According to r²SCAN+rVV10, orthorhombic Al3BiTe3(110) [C222_1] has a surface energy of 0.41 J/m².

At the r2SCAN level, A15 Nb3Te(321) shows a surface energy of 1.76 J/m².

At the r2SCAN level, tetragonal PdRh3Fe4(001) [P4/mmm] shows a surface energy of 1.97 J/m².

According to r2SCAN, tetragonal CoMn2Ge(101) [I-4m2] has a surface energy of 1.80 J/m².

At the r²SCAN+rVV10 level, trigonal MoP2S2(0001) [P-3m1] shows a surface energy of 0.15 J/m².

According to r2SCAN, the (01-11) surface of Fe4Al2O9 [P-3c1] has a surface energy of 1.54 J/m².

According to r²SCAN+rVV10, tetragonal Ga2In3Cu3P2S6(101) [P-42c] has a surface energy of 0.72 J/m².

At the r2SCAN level, trigonal GaNi3Mn2(20-21) [P-3m1] shows a surface energy of 1.58 J/m².

According to r2SCAN, Cu3Au-type Pt3V(221) has a surface energy of 2.17 J/m².

According to r²SCAN+U, tetragonal FeCuYSrO5(100) [P4mm] has a surface energy of 1.32 J/m².

According to r2SCAN, orthorhombic Cs2SiSb2(110) [Ibam] has a surface energy of 0.14 J/m².

According to r2SCAN, the (122) surface of Mn6RhAl [Amm2] has a surface energy of 1.69 J/m².

At the PBEsol level, monoclinic Pd2CoCa2Si(310) [C2/m] (spin-paired calculation) shows a surface energy of 1.20 J/m².

At the r2SCAN level, tetragonal ZrBe4N4(301) [I4/m] shows a surface energy of 1.59 J/m².

According to r2SCAN, CuAl2-type diiron boride(211) has a surface energy of 2.64 J/m².

According to r2SCAN, the (111) surface of HfTaCo2 [Fm-3m] has a surface energy of 2.74 J/m².

At the r2SCAN level, tetragonal NiCo6Ta(112) [P4/mmm] shows a surface energy of 2.43 J/m².

According to r2SCAN, rhombohedral NaTiC2N4(10-14) [R-3m] has a surface energy of 0.39 J/m².

According to r2SCAN, orthorhombic CoLaB4(021) [Pbam] has a surface energy of 1.60 J/m².

At the r2SCAN level, trigonal CuIr2Ta9(12-32) [P-3c1] shows a surface energy of 2.89 J/m².

According to PBEsol, a (120) slab of orthorhombic CdPo (cadmium polonide) [Pnnm] has a surface energy of 0.19 J/m².

According to r2SCAN, a (211) slab of cubic TeO3 (tellurium trioxide) [Im-3] has a surface energy of 1.38 J/m².

According to PBEsol, triclinic Au2Bi2YEuCeCaO12(110) [P1] has a surface energy of 0.59 J/m².

According to r2SCAN, cubic Be2PdSc(111) [Fm-3m] has a surface energy of 1.85 J/m².

According to r²SCAN+rVV10, cubic Bi6Sr4O19(321) [I23] (remark: may be polar) has a surface energy of 1.04 J/m².

At the r²SCAN+U level, rhombohedral RuInNi2O6(0001) [R3] shows a surface energy of 1.16 J/m².

According to r²SCAN+U, hexagonal InFeO3(11-20) [P6_3/mmc] has a surface energy of 1.39 J/m².

According to r²SCAN+D4, a (401) slab of monoclinic As2Se3 (arsenic(III) selenide) [C2/m] has a surface energy of 0.19 J/m².

According to r2SCAN, monoclinic HfLa2O5(10-4) [P2_1/c] has a surface energy of 1.25 J/m².

At the r2SCAN level, trigonal IrSc2O6(10-11) [P321] (remark: may be polar) shows a surface energy of 1.19 J/m².

According to r2SCAN, orthorhombic Ru3TiO8(010) [Immm] has a surface energy of 1.00 J/m².

According to r2SCAN, rhombohedral ZnGeN2H6S3(11-20) [R3] (remark: perhaps lowered by a distortion) has a surface energy of 0.18 J/m².